TASK predicts that RbAlSbH [#160] (remark: doubtful) has an electron band mass of 0.33 m0. DFT (PBEsol) predicts that the (010) face of RbKPt2O4 [#38] (4.7 Å slab) has a γ_surf of 0.2 J m-2. DFT (PBEsol) gives TaNbSi [#69] a DOS near EF (about ±0.4 eV) of 0.652 states/eV per atom. optPBE-vdW gives the (110) face of V5Pd7 [#12] (10.3 Å slab) a DOS near EF (about ±0.2 eV) of 1.065 states/eV per atom.